Calculated properties

Within PBEsol, MgZn₂O₃ (No. 156) is found to have a lattice constant a of 3.254 Å, a lattice constant c of 15.52 Å, a density of 4.737 g/cm³ and a mean distance to the nearest neighbour of 1.973 Å.
NaSr₂SiI (No. 99) (uniaxial strain ∥ [001]: +2%) was studied in PBEsol, where its lattice constant a equals 6.073 Å, its lattice constant c equals 5.802 Å, its density equals 2.741 g/cm³, its mean distance to the nearest neighbour equals 3.035 Å, its shortest distance from Sr to its first shell of neighbours equals 3.059 Å and its longest distance from Sr to its first shell of neighbours equals 3.411 Å.
zincblende gallium phosphide was studied in GW (G0W0@PBE), where its theoretical smallest direct gap equals 2.769 eV. In experiments on GaP (F-43m), the smallest direct gap is 2.78 eV (zincblende, 300 K).
GeSi₅N₈ (No. 166) (at a pressure of 12 GPa) was studied in GFN1-xTB (tight binding) (remark: doubtful), where its hole mass (harmonic mean over directions) equals 3.536 m_e.
WSiC₂ (No. 156) (uniaxial strain ∥ [112̄0]: -1.5%) was studied in PBEsol, where its mean transverse strain equals 0.341 %.
Ti₃Nb₂Ru₅ (No. 10) was studied in PBEsol, where its volume equals 14.6 Å³ per atom.
EuNb₂O₆ (No. 123) (uniaxial strain ∥ [001]: +2%) was studied in PBEsol, where its net moment equals 0.74 μB per atom.
Within PBEsol, CdMgSSe (No. 156) is found to have a density of 4.058 g/cm³, a mean distance to the nearest neighbour of 2.522 Å, a lattice constant a of 4.162 Å, a lattice constant c of 6.758 Å and a mean distance from the Mg site to its 4 nearest neighbours of 2.512 Å.
Within AM05, MnCoNi₂ (No. 47) (uniaxial strain ∥ [100]: -2.4%) is found to have a net moment of 0.00 μB per atom.
InAl₃P₄ (No. 160) was studied in PBE, where its density equals 2.996 g/cm³, its mean distance to the nearest neighbour equals 2.399 Å, its lattice constant a equals 3.969 Å, its lattice constant c equals 38.96 Å and its mean distance from the Al site to its 4 nearest neighbours equals 2.405 Å.
Ca₂AlTaO₆ (No. 123) was studied in revPBE, where its volume equals 12.0 Å³ per atom.
PdAg₃ (No. 139) (uniaxial strain ∥ [001]: +3%) was studied in PET-OMat-S (machine-learned potential), where its energy relative to the unstrained cell equals 2.081 meV/atom and its uniaxial stress, positive in tension equals 1.397 GPa.